Simulation summary

At the r2SCAN with semicore states level, an O atom (bonded to 1 In and 2 Ga at 1.84 to 2.21 Å) in amorphous In-Ga-Zn oxide (In:Ga:Zn = 2:3:1) (defect-free, quenched sample 7) (remark: such values missed their lab check; a learned potential made the glass) shows an oxygen-17 quadrupolar coupling C_Q of -2.88 MHz.

At the HSE06 level, missing N atom near the interface of an Al2O3 film on Al0.25Ga0.75N(0001) (1.5 Å inside Al0.25Ga0.75N from interface 1, Al2O3/Al0.25Ga0.75N on the (0001) Ga face) (remark: one site in one model; the defect moves or rebonds away from this site; includes a wider rearrangement of the stack; a lower state of another sort isn't counted; an unsure charge correction; this method missed its lab check) shows a thermodynamic charge transition level ε(+3/+1) referenced to the Al0.25Ga0.75N valence band maximum of 1.94 eV.

At the ωB97X-D3(BJ) level, the gas-phase conversion of Ta(CH3O)3(NH2)2 to Ta(CH3O)2(NH2)3 via protonolysis by NH3 with release of CH3OH shows a newly formed Ta–N bond distance in product 1 of 2.00 angstrom, a Mayer bond order of the new Ta-N bond in the first product of 1.13, a Hirshfeld charge of Ta in the first product of 0.76 e, a distance between the newly bonded H and O atoms in the second product of 0.96 angstrom and a H-O Mayer BO (bond formed, product 2) of 0.98.

At the DD-PBE0 on HSE06 geometries level, Ti replacing Al complexed with Sc replacing Al (Ti_Al–Sc_Al) in AlN (-1 charge state, spin-1, near-Cs symmetry) shows an integrated spin density summed over all Al sites of 0.15 electrons, an integrated spin density summed over all N sites of 0.23 electrons, an integrated spin density summed over all Sc sites of 0.20 electrons and an integrated spin density summed over all Ti sites of 1.42 electrons.

According to binary-encounter-Bethe (BEB) theory on G0W0 levels//ωB97X-D3(BJ), gaseous TiCl (name: titanium monochloride) (remark: not checked against measurements) has a kiz (Maxwellian, Te = 2 eV) of 8.8e-16 m³/s, a kiz (Maxwellian, Te = 3 eV) of 4.7e-15 m³/s, a kiz (Maxwellian, Te = 5 eV) of 2.1e-14 m³/s and a kiz (Maxwellian, Te = 10 eV) of 8.2e-14 m³/s.

According to RPBE//r2SCAN+rVV10, the removal of one surface atom as AlF3(g) on rearranged form of amorphous Al2O3 with F, after adsorbing 5.4 HF per nm² (1.11 nm² cell) (remark: not checked against measurements; a rebuilt layer, which a real surface needn't reach; an upper bound; one patch of a glass that a learned potential made) has a removal energy at the easiest site found, with any ligands taken from the surface of 2.42 eV.

At the r2SCAN + Landauer transport level, the W-doped Σ9 (221)[1-10] symmetric tilt grain boundary in fcc Rh (sitting substitutionally on Rh positions, solute excess counted as 1.15 solute atoms per nm²) (remark: this method missed its lab check on pure metals' clean boundaries; may not be converged) shows a segregation-induced change in GB specific resistance of 0.047 fΩ m², a RA of 0.451 fΩ m², a mean probability of electron backscattering at the interface of 50.4 % and a Landauer conductance divided by cross-sectional area of 1.118 ×10¹⁵ S/m².

At the ωB97X-D3(BJ) level, the transition state of the gas-phase silylation Pt(CH3)2(cod) + SiHCl3 → Pt(SiCl3)(CH3)(cod) + CH4 (singlet path, step 2 of 2; cod: 1,5-cyclooctadiene) shows a H–C separation for the bond created by the reaction of 1.59 angstrom and a MBO of the H–C bond that forms in the reaction of 0.37.

According to r2SCAN on r2SCAN+rVV10 geometries, the reaction Si-C + HBr → Si-Br + H-C of one molecule with one Si-C bond in amorphous Si40O40N18C10H14 cell representing SiOCN with 11 at.% H (lowest of all such bonds tested) (remark: the same calculation in r2SCAN+rVV10 missed its lab check on reaction energies; the glass is a bond-switching model) has a ΔEr with respect to the isolated gas molecule and the empty glass host (exothermic if < 0) of -2.35 eV.

According to r2SCAN with semicore states, an In atom (bonded to 6 O at 2.09 to 2.40 Å) in amorphous In-Zn oxide (In:Zn = 5:1) (defect-free, quenched sample 5) (remark: such values missed their lab check, which had only other elements; a learned potential made the glass) has a quadrupole coupling constant C_Q of ¹¹⁵In of -232 MHz.

According to ωB97X-D3(BJ), gaseous AsH(OiPr)2⁻ (doublet, anion of: diisopropoxyarsine) has a lowest Hirshfeld spin population on one isopropoxo ligand of 0.11 and a highest Hirshfeld spin population on one isopropoxo ligand of 0.12.

At the HSE06 level, a Bi-on-Al substitution in ordered Sc0.125Al0.875N [Cm] (ordered alloy, Wyckoff position 2a, coordinated by 4 N at an average distance of 1.91 Å) (remark: spin-orbit coupling matters here, and is left out; the host's gap may be too narrow) shows a (+/2+) defect level above the top of the valence band of 1.81 eV, a (+/2+) defect level below the bottom of the conduction band of 3.53 eV, a (0/+) defect level above the top of the valence band of 2.31 eV and a (0/+) defect level below the bottom of the conduction band of 3.03 eV.

At the rev-vdW-DF2 with spin-orbit coupling level, a bilayer of PtSSe (Se-Pt-S from the bottom) on PtSe2 in AbC AcB stacking (sites lettered from the bottom, anions in capitals, strained to a common lattice) (remark: not checked against measurements) shows a valence-band maximum (VBM) energy referenced to the upper vacuum level, at a fraction 0.24 of the path from Γ to K of -5.919 eV, a projected weight of the highest-energy valence band state on layer 1 from the bottom of 63 %, a projected weight of the highest-energy valence band state on layer 2 from the bottom of 37 %, a lowest conduction-band energy referred to the vacuum above (at 0.50 of the way from the zone centre to M) of -5.310 eV, a fraction of the CBM probability density in layer 1 from the bottom of 51 % and a fraction of the CBM probability density in layer 2 from the bottom of 49 %.

According to HSE06, a regular Ga-O bond near the interface of HfO2 on GaN(0001) (0.0 Å into the GaN from interface 1, the Ga face, (0001), of GaN against HfO2, total charge 0, reaction: among the atoms of Ga-O + H2, a step that breaks O-Hf, O-Hf, Hf-O, Hf-O, Hf-H, Hf-O, O-Hf and H-H and forms O-H, O-Hf, Hf-O, O-Hf, Hf-O, Hf-O, Hf-H and Hf-O) (remark: one path at one site in one model; may include a change elsewhere in the stack; not checked against measurements) has an energy difference between final and initial states, E_f − Ei of -0.22 eV.

At the r2SCAN level, the Co_Rh substitutional defect at the coincidence interface between RhAl(110) and O-terminated SiO2(0001) (α-quartz) (A = 1.25 nm² per solute, coincidence lattice of 10:6 surface meshes, azimuthal rotation 0°, SiO2 strained by 0.9% and -1.1%) (remark: not checked against measurements; an idealized interface, with no sites tried inside the SiO2; the partner has distorted) shows a solute segregation energy to the energetically preferred site from a substitutional site in bulk RhAl (negative if bound) of -1.75 eV.

According to HSE06, Co replacing Si (Co_Si) in 3C-SiC (3C polytype, charge -1, spin 2, about D2d symmetry, nucleus: C with 4 Si at 1.87 to 1.89 Å, 4.77 Å from the atom with the most spin, mean of 8 alike) has an isotropic ¹³C hyperfine coupling constant of 2.38 MHz, a ¹³C anisotropic hyperfine parameter b (A∥ = a + 2b) of 0.49 MHz, an atomic spin population (Voronoi partitioning) of 0.014 electrons, a net s-electron spin within the atom's projector augmented-wave sphere of 0.002 electrons and a p contribution to the site's PAW-sphere spin magnetisation of 0.008 electrons.

According to RPBE//r2SCAN+rVV10, the reaction GaBr* + F* + HBr(g) → GaBr2* + HF(g) at a top Ga atom (originally bonded to 5 F) on GaF3(01-12) (5-fold-coordinated site) (A = 2.01 nm² per surface cell) (remark: not checked against measurements; a state may be metastable) has a ligand-uptake reaction energy of 0.56 eV.

According to r2SCAN with half a core hole, an O atom (neighbours Ga at 1.81 Å (which has 4 O), Zn at 1.87 Å (3 O), Zn at 1.98 Å (4 O)) in InGaZnO4 (amorphous, low density, 5.24 g/cm³) (sample 6, generated by quenching, no defect introduced, smeared by 1 eV, energy axis anchored to the peak position measured for ZnO) (remark: such values missed their lab check; a learned potential made the glass) has a rising-edge energy at 0.25 Mb in the O K-edge absorption spectrum of 532.28 eV, an O K-edge XAS intensity-weighted average energy (IWAE, 528–548 eV) of 538.90 eV and an O K-edge absorption peak energy (single peak) of 536.2 eV.

According to LAK ΔSCF on r2SCAN geometries, an In atom (neighbours O at 2.07, 2.11, 2.19 and 2.26 Å; H at 1.80 and 2.44 Å; nearest metal Zn at 3.07 Å; 1.8 Å from the defect) at an O vacancy holding two H (charge 0; as two H on metals; the missing O was bonded to 1 In, 1 Ga and 2 Zn; nearest metals In at 2.1 Å, Zn at 2.1 Å, Zn at 2.1 Å, Ga at 2.5 Å and Zn at 3.4 Å) in amorphous In-Ga-Zn oxide (In:Ga:Zn = 1:1:2) (remark: not checked against measurements; a learned potential made the glass) has a ΔBE(In 3d) relative to the In mean in the defect-free film of 0.14 eV.

At the r2SCAN+rVV10 level, one Ne atom in glassy Sc2O3 (energetically preferred site in one glass model, centered 2.06 Å from the nearest atom of the unperturbed network, closest approach Ne–O at 2.33 Å) (remark: not checked against measurements; a learned potential made the glass) shows a solution energy E_sol (gas-phase reference, negative = bound) of 1.05 eV and a vibrational zero-point contribution to the solution energy E_sol of 0.04 eV.

According to PBEsol with a finer k-mesh on r2SCAN+rVV10 geometries, a polar Pca2_1 Hf0.5Zr0.5O2(001) slab between the Ta faces of two TaN(111) electrodes shorted together (8 cation planes thick, ordered alloy, rock-salt TaN strained to fit the film, abrupt single-domain model, polarization counted from cubic fluorite, with 1/2 O removed and 1/2 F added for each outermost cation at its top interface, at the bottom electrode) (remark: the same calculation in r2SCAN+rVV10 missed its lab check; an electrode reconstructed; includes any change in the interface's bonding) has a change in the interfacial barrier EC − EF on ferroelectric switching (P away from minus toward the electrode) of -0.83 eV.

According to r2SCAN, a missing nitrogen atom with 2 added hydrogen atoms near the interface of Si3N4 with the polar faces of GaN (1.4 Å inside GaN from interface 1, Si3N4/GaN on the (0001) Ga face) (remark: one site in one model; the passivant doesn't stay bonded at the defect; its depth differs with its charge; not checked against measurements) has a binding energy (positive if bound) relative to 2 separate atoms of interstitial H 4.9 Å into the GaN (Fermi level at the VBM of GaN) of 0.87 eV and a binding energy (positive if bound) relative to 2 separate atoms of interstitial H 4.9 Å into the GaN (Fermi level at mid-gap of GaN) of 0.87 eV.

According to HISS, N_O defect near the interface between amorphous Al2O3 and the amorphous In3GaZn2O8 beneath it (2.4 Å into the amorphous In3GaZn2O8 from interface 1, at a site bonded to 2 Ga + 1 Zn, Fermi level at the VBM of amorphous In3GaZn2O8, against N2 molecules and O2 molecules) (remark: one site in one model; includes a wider rearrangement of the stack; not converged with the cell's size; not checked against measurements) has a formation energy (q = +3) of -1.70 eV and a formation energy (q = +1) of 2.91 eV.

At the LC-ωPBE-D3(BJ)/SMD//B3LYP-D4 with no outer waters level, the aqueous-phase ligand substitution [VO(H2O)5]²⁺ + C4H4O6²⁻ → [VO(C4H4O6)(H2O)3] + 2 H2O (ligand, in any protonation state: L-tartrate) (remark: the same calculation in ωB97M-V/SMD missed its lab check; the method's mean absolute error on like measurements is 10.4 log units) shows a log₁₀ K_bind (25 °C) of 16.0.